Simulation summary

Calculations on B_C-Cl_C in 4H-SiC (P63mc) (4H polytype, charge -1, spin 1/2, on the hexagonal site of C and the quasi-cubic site of C, about C1 symmetry, nucleus: Si with 4 C at 1.89 to 1.90 Å and 1 Si at 2.65 Å, 2.65 Å from the atom with the most spin) with HSE yield a net unpaired spin inside the atomic Voronoi polyhedron of 0.057 electrons, a s-orbital spin population in the atom's PAW sphere of 0.003 electrons, an atomic p spin population ρ_p (PAW sphere) of 0.001 electrons and a d-orbital spin population in the atom's PAW sphere of 0.014 electrons.
With HSE, we obtain for an Au_Ge center in diamond-cubic Ge (Fd-3m) (at the measured lattice, charge 0, spin 1/2, about Cs symmetry, nucleus: Ge with 4 Ge at 2.44 to 2.45 Å, 4.0 Å from the atom with the most spin, mean of 2 alike) (remark: sensitive to the k-mesh) a net unpaired spin inside the atomic Voronoi polyhedron of 0.017 electrons, a s-orbital spin population in the atom's PAW sphere of 0.002 electrons and an atomic p spin population ρ_p (PAW sphere) of 0.009 electrons.
Calculations on C_O-S_O in monoclinic HfO2 (P21/c) (charge -1, spin 1/2, on the O site with 4 Hf at a mean 2.20 Å and the O site with 3 Hf at a mean 2.08 Å, about C1 symmetry, nucleus: Hf with 6 O at 2.10 to 2.23 Å, 1 C at 2.20 Å and 1 S at 3.02 Å, 2.2 Å from the atom with the most spin) with PBEsol on HSE06 geometries (remark: this charge is never the stable one) yield a net unpaired spin inside the atomic Voronoi polyhedron of 0.005 electrons.
With DD-PBE0 on HSE06 geometries, we obtain for O_P-H_i in ZB InP (charge +1, spin 1/2, about C3v symmetry, nucleus: In with 1 O at 2.39 Å, 3 P at 2.52 to 2.55 Å and 1 H at 2.70 Å, 2.7 Å from the atom with the most spin, mean of 3 alike) (remark: this charge is never the stable one) a net unpaired spin inside the atomic Voronoi polyhedron of 0.024 electrons.
Calculations on Ga_Si-Cr_i in diamond cubic Si (Fd-3m) (charge +1, spin 2, about Cs symmetry, nucleus: Si with 4 Si at 2.33 to 2.41 Å and 1 Cr at 2.54 Å, 2.54 Å from the atom with the most spin) with DD-PBE0 on HSE06 geometries yield a net unpaired spin inside the atomic Voronoi polyhedron of 0.069 electrons.
Calculations on Ta_Zr-H_i in baddeleyite (ZrO2) (charge +1, spin 1/2, about C1 symmetry, nucleus: Zr with 7 O at 2.05 to 2.25 Å, 3.4 Å from the atom with the most spin) with PBEsol on HSE06 geometries (remark: this charge is never the stable one) yield a net unpaired spin inside the atomic Voronoi polyhedron of 0.034 electrons.
Calculations on Y_Al-H_i in wurtzite AlN (charge 0, spin 1/2, about Cs symmetry, nucleus: Y with 1 H at 2.15 Å and 5 N at 2.16 to 2.90 Å, part of the defect, 2.15 Å from the atom with the most spin) with HSE (remark: this charge is never the stable one) yield a net unpaired spin inside the atomic Voronoi polyhedron of 0.019 electrons, a s-orbital spin population in the atom's PAW sphere of -0.002 electrons, an atomic p spin population ρ_p (PAW sphere) of 0.028 electrons, a d-orbital spin population in the atom's PAW sphere of 0.021 electrons and a f-projected spin magnetization within the atom's PAW sphere of 0.014 electrons.
Calculations on an Al_Y center in cubic Y2O3 (charge -1, spin 1/2, on the Y site with 6 O at a mean 2.28 Å, about C1 symmetry, nucleus: O with 4 Y at 2.21 to 2.28 Å, 4.14 Å from the atom with the most spin) with r²SCAN on HSE06 geometries yield a net unpaired spin inside the atomic Voronoi polyhedron of 0.062 electrons.
Calculations on B_Ga-V_As in zinc-blende GaAs (F-43m) (charge 0, spin 1/2, about Cs symmetry, nucleus: Ga with 4 As at 2.45 to 2.47 Å, 3.63 Å from the atom with the most spin, mean of 3 alike) with HSE (remark: this charge is never the stable one) yield a net unpaired spin inside the atomic Voronoi polyhedron of 0.041 electrons, a s-orbital spin population in the atom's PAW sphere of 0.021 electrons, an atomic p spin population ρ_p (PAW sphere) of 0.016 electrons and a d-orbital spin population in the atom's PAW sphere of 0.003 electrons.
Calculations on Mg_Hf-W_Hf in ordered Hf0.5Zr0.5O2 (Pc) (polar orthorhombic phase, Hf and Zr in alternate (001) planes, charge -2, spin 1, about C1 symmetry, nucleus: Zr with 7 O at 2.03 to 2.26 Å, 3.4 Å from the atom with the most spin) with DD-PBE0 on HSE06 geometries yield a net unpaired spin inside the atomic Voronoi polyhedron of 0.006 electrons.
With r²SCAN on HSE06 geometries, we obtain for Mg_C-C_i in diamond (C) (charge -1, spin 1/2, about Cs symmetry, nucleus: C with 4 C at 1.46 to 1.59 Å, 2.22 Å from the atom with the most spin, mean of 2 alike) a net unpaired spin inside the atomic Voronoi polyhedron of 0.044 electrons.
Calculations on a Pd_Si center in β-Si3N4 (charge 0, spin 1, about C1 symmetry, nucleus: Si with 4 N at 1.69 to 1.74 Å, 3.1 Å from the atom with the most spin) with HSE (remark: the ground state is unsure) yield a net unpaired spin inside the atomic Voronoi polyhedron of 0.007 electrons, a s-orbital spin population in the atom's PAW sphere of 0.001 electrons, an atomic p spin population ρ_p (PAW sphere) of 0.001 electrons and a d-orbital spin population in the atom's PAW sphere of 0.004 electrons.